Simulation summary

HSE06 on r2SCAN geometries run on non-crystalline InGaZnO4 formed by cooling at 270 kelvin per picosecond, In atom (bonded to 6 O; 3.98 Å from the defect) at interstitial H (charge -1; as H on metal; nearest metals Zn at 1.6 Å, Zn at 2.0 Å, In at 2.7 Å, Ga at 2.8 Å and Zn at 3.1 Å) (remark: such values missed their lab check, which had only other elements; a learned potential made the glass; usually not the lowest form at this charge; includes a lasting rearrangement of the glass) finished: ¹¹⁵In NMR quadrupolar coupling parameter C_Q = -156 MHz